Calculated properties

Task: estimate the GGA-PBEsol result for the band of the antisymmetric Rh-N stretch of N bonded to two C and two Rh (mixed with the skeletal bend at N bonded to two C and two Rh; one mode per cell) at the reacting site before the step NMe2* + H* → HNMe2 (earlier: HNMe2 dissociates at a bond to H) on bare Rh(111) (1.0 nm² cell) (remark: not checked against measurements).
Answer: infrared intensity per cell for polarization perpendicular to the surface 0.0 km/mol

Task: estimate the HSE06-D3(BJ) result for the band of the O-H stretch of weakly hydrogen-bonded OH bonded to Si (the higher in wavenumber of 2 such; 2 modes per cell) at the reacting site before the step O-SiMe3* + SiCl4 → O-SiCl3* + SiMe3Cl (earlier: SiMe3(NMe2) binds at O-H and loses NMe2 as HNMe2) on low-cristobalite SiO2(101) (single-silanol coverage: 4.9 nm⁻²) (1.6 nm² cell) (remark: not checked against measurements).
Answer: infrared intensity per cell for polarization perpendicular to the surface 2.0 km/mol

Q: What does r2SCAN+rVV10 give for the band of the antisymmetric deformation of SiH3 bonded to Si (2 modes per cell) at the reacting site after the step SiH3Cl(g) → SiH3* + Cl* (at two bonded surface atoms (bare Si and bare Si)) on otherwise H-covered Si(110) (1.3 nm² cell) (remark: not checked against measurements; the product may have lower forms)?
A: The infrared intensity per cell for polarization perpendicular to the surface is 2.4 km/mol.

Q: What does GGA-PBEsol give for the band of the rock of NH2 bonded to Hf (one mode per cell) at the reacting site after the step N-HfCl2(NH2)* + NH3 → N-HfCl(NH2)2* + HCl (earlier: HfCl4 binds at N-H and loses Cl as HCl, then NH3 replaces the grafted group's Cl with NH2, releasing HCl) on NH2/NH-terminated β-Si3N4(0001) (6.0 NH2 nm⁻², 6.0 NH nm⁻²) (1.5 nm² cell) (remark: not checked against measurements; the product may have lower forms; less sure, as it couples to atoms that were held; rough, from few k-points)?
A: The sum of the two in-plane components of the infrared intensity per cell is 110 km/mol.

Task: estimate the GGA-PBEsol result for the band of the Zr-O stretch of OH bonded to Hf and Zr (mixed with the bend of OH bonded to Hf and Zr; one mode per cell) at the reacting site after the step O-H* + ZrCl4 → O-ZrCl3* + HCl on hydroxylated monoclinic HfO2(-111) with terminal and bridging OH densities of 2.3 and 2.3 nm⁻² respectively (1.3 nm² cell) (remark: not checked against measurements; the product may have lower forms; less sure, as it couples to atoms that were held).
Answer: infrared intensity per cell for polarization perpendicular to the surface 0.2 km/mol

Q: What does r2SCAN+rVV10 give for the band of the C-O stretch of CO bonded to Ru (mixed with the C-O stretch of CO bonded to W; one mode per cell) at the reacting site before the step W(CO)5* → W(CO)4* + CO* (earlier: W(CO)6 dissociates at its bond to CO) on clean (0001) surface of ruthenium (1.0 nm² cell) (remark: not checked against measurements)?
A: The infrared intensity per cell for polarization perpendicular to the surface is 11 km/mol.

Task: estimate the r2SCAN+rVV10 result for the band of the bend of OH bonded to two Al (the 3rd highest in wavenumber of 3 such; one mode per cell) at the reacting site before the step O-H* + HfCl4 → O-HfCl3* + HCl on amorphous Al2O3 surface carrying 7.2 × 10¹⁴ OH/cm² (1.1 nm² cell) (remark: not checked against measurements; one small patch, and a learned potential made the glass; other bonds also changed, which the equation doesn't show; less sure, as it couples to atoms that were held).
Answer: infrared intensity per cell for polarization perpendicular to the surface 0.9 km/mol

Task: estimate the GGA-PBEsol result for the band of the Al-O stretch of O bonded to Al, Ga and In (mixed with the Ga-O stretch of O bonded to Al, Ga and In; the higher in wavenumber of 2 such; one mode per cell) at the reacting site after the step O-H* + O-AlMe2* → (O)2AlMe* + CH4 (earlier: AlMe3 monomer binds at O-H and loses Me as CH4) on amorphous InGaZnO4 surface carrying 6.9 × 10¹⁴ OH/cm² (1.2 nm² cell) (remark: not checked against measurements; one small patch, and a learned potential made the glass; another conformer than in r2SCAN+rVV10; the product may have lower forms; rough, from few k-points).
Answer: sum of the two in-plane components of the infrared intensity per cell 190 km/mol